MgGe2F6 (space group C2/c) / a learned potential, Reuss's bound at 300 K, on a structure that the potential relaxed and DFT didn't / Reuss bulk modulus at room temperature from a machine-learning interatomic potential: 7.3 GPa
rhombohedral MnRuBr6 (space group #146), double counting: following, kelvin: 600 / PBEsol+DMFT at 600 K / magnetic-ion contribution to the states at the poorer edge of that gap: 71 %
Mn3Os (space group Immm) / DFT-r2SCAN / cell volume per atom: 13.8 Å^3/atom
rhombohedral TaMoCo3Si (space group #160) / DFT-r2SCAN / cell volume per atom: 12.3 Å^3/atom
cubic GdPdTe (space group #216) / DFT-PBE / max. atomic moment: 6.84 μ_B / magnetic polarization J: 0.00 T / absolute DOS spin polarization at E_F: 0.0 % / ferromagnetic stabilization energy relative to the lowest competing magnetic order: -7 meV per magnetic atom
monoclinic GdYF6 (space group #11) / DFT-r2SCAN / cell volume per atom: 12.3 Å^3/atom
tetragonal InOsTcO6 (space group #113) / DFT-r2SCAN / energy above the convex hull of competing phases: 16 meV/atom
trigonal calcium zinc oxysulfide (space group #156) / DFT-r2SCAN / ρ: 3.69 g/cm^3 [measured: CaZnOS (hexagonal, P63mc): density 3.66 g/cm³ (calculated from lattice parameters)]
triclinic Fe8Ge3O16 (space group #1) / r2SCAN+U / ρ: 5.23 g/cm^3 / energy above the convex hull of competing phases: 38 meV/atom
orthorhombic NiMnCl4 (space group #18) / a study of an altermagnet's splitting in HSE06 (with r2SCAN+U+rVV10's k-mesh correction) (remark: from a coarse k-mesh) / average altermagnetic spin splitting (HSE06): 0.068 eV
CsCl-type thallium iodide (space group #221) / r2SCAN+rVV10 / K_0: 23 GPa [measured: TlI (Cmcm): bulk modulus 17.1 GPa]
monoclinic KBOS (space group #9) / r2SCAN+rVV10 / theoretical E_g: 3.97 eV